{"formula": "tetragonal ZnBe3Se4 (zinc beryllium selenide)", "sg": "I-42m", "xc": "r2SCAN", "net magnetization [μ_B/atom]": 0.00}
{"formula": "monoclinic Pt3Sn2Sb4 (platinum tin antimonide)", "sg": "Pm", "xc": "PBEsol", "net magnetization [μ_B/atom]": 0.00}
{"formula": "tetragonal TbMnO4 (terbium manganese oxide)", "sg": "I41/amd", "xc": "r2SCAN+U", "remark": "4f moments left out", "net magnetization [μ_B/atom]": 0.00}
{"formula": "half-Heusler LiMgP", "xc": "r2SCAN+rVV10", "net magnetization [μ_B/atom]": 0.00}
{"formula": "orthorhombic Ti4BeN2 (titanium beryllium nitride)", "sg": "Cmcm", "xc": "r2SCAN", "net magnetization [μ_B/atom]": 0.00}
{"formula": "orthorhombic Ca4Cu3Si (calcium copper silicide)", "sg": "Pmm2", "xc": "r2SCAN", "net magnetization [μ_B/atom]": 0.00}
{"formula": "cubic intermetallic LuTaRu2", "sg": "Fm-3m", "xc": "r2SCAN", "net magnetization [μ_B/atom]": 0.00}
{"formula": "Gd2GeB2O8", "sg": "Pbcn", "xc": "r2SCAN", "remark": "the magnetic order is undecided", "net magnetization [μ_B/atom]": 0.00}
{"formula": "orthorhombic intermetallic PrCuSn2", "sg": "Cmcm", "xc": "r2SCAN", "remark": "4f moments left out", "net magnetization [μ_B/atom]": 0.00}
{"formula": "Nd4MgIr", "sg": "F-43m", "xc": "r2SCAN", "remark": "4f moments left out", "net magnetization [μ_B/atom]": 0.00}
{"formula": "hexagonal KNbS2 (potassium niobium sulfide)", "sg": "P63/mmc", "xc": "r2SCANh", "net magnetization [μ_B/atom]": 0.00}
{"formula": "D03 Ta3W", "sg": "Fm-3m", "xc": "r2SCAN+rVV10", "net magnetization [μ_B/atom]": 0.00}
{"formula": "orthorhombic Ba2Fe6O11 (barium iron oxide)", "sg": "Pnnm", "xc": "r2SCAN+U", "net magnetization [μ_B/atom]": 0.00}
{"formula": "orthorhombic Cd3Te2S", "sg": "Fdd2", "xc": "r2SCAN+rVV10", "net magnetization [μ_B/atom]": 0.00}
{"formula": "La3Pt5", "sg": "P-62m", "xc": "r2SCAN", "net magnetization [μ_B/atom]": 0.00}
{"formula": "CaSnTeO6", "sg": "P312", "xc": "r2SCAN", "net magnetization [μ_B/atom]": 0.00}